formula; space group; system; theory; remark; result
Bi₄Ti₃O₁₂; I-43d; -; r²SCAN+U; -; "G 31 GPa; elastic modulus 74 GPa"
Ag₃Hg; Pm-3m; (110)-oriented surface; DFT (r2SCAN); -; surface formation energy 0.9 J/m2
AgZn₂GaTe₄; I-42m; -; r²SCAN+rVV10; -; "crystal density 5.83 g/cc; formation energy ΔEcp relative to the most competing phases 4 meV per atom; cohesive energy 2.84 eV atom⁻¹"
Sc₄TiC₄; C2/m; -; DFT (r2SCAN); the magnetic order is undecided; net magnetic moment μ 0.0 μB/atom
Zn₄In₅RhV₂O₁₈; C2/m; -; hybrid DFT (HSE06); -; "calculated smallest direct gap 2.61 eV; formation energy ΔEcp relative to the most competing phases 31 meV per atom"
MgCo; Fd-3m; -; DFT (r2SCAN); -; net magnetic moment μ 0.8 μB/atom
Ca₃Ti₂O₇; Pnma; -; DFT (r2SCAN); -; volume 12 A^3/atom
CsNdCuTe₃; P2₁/m; -; DFT (r2SCAN); -; "width of the energy window where the principal components of Re ε differ in sign 0.39 eV; CIELAB chroma C*ab 10; CIELAB lightness 57; a* value -1; CIE b* 10; lowest plasma energy ħω_p over all polarisations 0.20 eV"
PdAg₃H; P4/mmm; -; r²SCAN, from the Fermi surface; -; ⟨ωp⟩ 5.51 eV
Sc₄InGe₃O₄; P-4m2; -; DFT (r2SCAN); -; volume 16 A^3/atom
ReAl₂Si; P4₂/mnm; -; DFT (r2SCAN); -; volume 18 A^3/atom
Ti₄GeN₃; P6₃/mmc; -; DFT (r2SCAN); -; volume 11 A^3/atom
Zn2Si5P4H4; I-42d; -; r²SCANh; -; E_f -0.1 eV atom⁻¹
La2Ni2I; C2; -; phonons alone in r²SCAN, at 300 K; -; r2SCAN electron mean free path at 300 K 2.4 nm
ordered Cd₀.₅Zn₀.₅As₀.₅P₀.₅; P2₁2₁2₁; (111)-oriented surface; DFT (r2SCAN); -; surface formation energy 0.6 J/m2
YCrWO₆; P312; -; DFT (r2SCAN); -; "G 74 GPa; elastic modulus 193 GPa"